crystal	symmetry	case	functional	remark	result
PoTe2	P-3m1	-	r2SCAN+rVV10	-	calculated electronic band gap 0.56 eV
NiTeO3	R-3	-	r2SCAN+U	-	bulk modulus B 29 GPa
ThIr3B2	P6/mmm	-	DFT (r2SCAN)	the magnetic order is undecided	maximum atomic magnetic moment μ_max 0.10 μ_B; spontaneous magnetization 0.00 T; abs((N_↑ − N_↓)/(N_↑ + N_↓)) at EF 0.00 %; magnetic energy difference ΔE = E_other − EFM (lowest-energy other order) -3 meV per magnetic atom
Ag2PSe3	C2/m, monoclinic	-	DFT (r2SCAN)	-	ΔHf -0.12 eV per atom
NaYHf2N4	R-3m	temperature: 300	Boltzmann equation in PET-MAD, on a structure that the potential relaxed and DFT didn't	-	direction-averaged lattice thermal conductivity at 300 K from the phonon BTE with a machine-learning interatomic potential 10.21 W/m·K; phonon thermal conductivity in the direction of highest conductivity at 300 K from Boltzmann transport calculations with an ML potential 13.76 W/m·K; smallest eigenvalue of κ_lat (ML potential, phonon BTE, T = 300 K) 3.13 W/m·K; ratio of maximum to minimum directional lattice thermal conductivity at 300 K from the Boltzmann transport equation with a machine learning interatomic potential 4.40; average isotopically pure lattice thermal conductivity at 300 K (BTE, machine-learning potential) 10.27 W/m·K; average phonon broadening relative to mode frequency at 300 K from the BTE with a machine-learning force field 1.55 %
YFe4P12	Im-3	-	DFT (r2SCAN)	-	magnetic moment per atom 0.00 μB/atom
Sc2TlC	P63/mmc, hexagonal	-	DFT (r2SCAN)	-	bulk modulus B 90 GPa
ScNb3O6	P6322, hexagonal	start: r²SCAN	G0W0@r2SCAN	-	minimum over k of Ec(k) − Ev(k) in r2SCAN-based G0W0 2.04 eV; difference between the direct and fundamental band gaps (G0W0 from r2SCAN) 0.00 eV